Calculated properties

Crystal  Case  Method  Remark  Result
InN (10-10) surface, otherwise clean  reaction C2H5* + H* → C2H6(g) (recombinative desorption) at two bonded surface atoms (In-C2H5 and N-H), surface supercell of 1.61 nm²  r2SCAN+rVV10  -  R(C-H) in the transition-state geometry, new bond 1.39 angstrom; TS bond length of the In–C bond that is cleaved 2.46 angstrom; TS bond length of the N–H bond that is cleaved 1.42 angstrom; νi(TS), lower bound 1593 1/cm
(10-10) surface of AlN, otherwise clean  reaction Al(CH3)2* + H* → AlCH3* + CH4(g) (elimination from an adsorbed fragment; the group's CH3 leaves with the other site's H) at two bonded surface atoms (Al-H and N-Al(CH3)2), simulation cell of area 1.23 nm²  r2SCAN+rVV10  the saddle covers only a later part of the step; the surface rearranged as it relaxed  saddle-point distance R(C···H) of the bond formed in the reaction 1.38 angstrom; TS bond length of the scissile Al-C bond 3.23 angstrom; TS bond length of the scissile Al-H bond 2.63 angstrom; lower bound on the magnitude of the unstable-mode frequency at the transition state 1054 1/cm